Simulation summary

Q: What does HSE06 on r²SCAN geometries give for an O atom (bonded to 3 In and 1 Ga at 2.06 to 2.24 Å) in amorphous oxide of In and Ga in the atomic ratio 2:1 (pristine structure from quench run 4) (remark: such values missed their lab check; a learned potential made the glass)?
A: The ¹⁷O NMR quadrupolar coupling parameter C_Q is -2.06 MHz.